First-principles data

Q: What does r²SCAN give for Ag3PtAu2 [No. 5]?
A: The average distance from Ag to its 12 nearest neighbors is 2.882 angstrom and the average distance from Pt to its 12 nearest neighbors is 2.879 angstrom.

Q: What does GGA-PBEsol give for AuIn2AgSn [No. 38]?
A: The average distance from Ag to its 12 nearest neighbors is 3.108 angstrom.

Task: estimate the r²SCAN result for Zn3Ag5 [Amm2].
Answer: average distance from Ag to its 12 nearest neighbors 2.835 angstrom

Task: estimate the GGA-PBEsol result for Au2In4Ag3Sn [No. 38].
Answer: average distance from Ag to its 12 nearest neighbors 3.012 angstrom

Q: What does r²SCAN give for ZrScAgHg5 [No. 38]?
A: The average distance from Ag to its 12 nearest neighbors is 3.080 angstrom.